{"compound": "BaIr", "space_group": "R-3m", "system": "(11-20) surface, 4.4 Å film", "method": "DFT-LDA", "N(E) within ~0.2 eV of EF [states/eV per atom]": 0.578, "maximum atom-resolved spin moment [μ_B]": 0.000}
{"compound": "NbW", "space_group": "P4/nmm", "system": "neutral W vacancy, 32 atoms per supercell", "method": "GGA-PBEsol", "N(E) within ~0.4 eV of EF [states/eV per atom]": 0.724}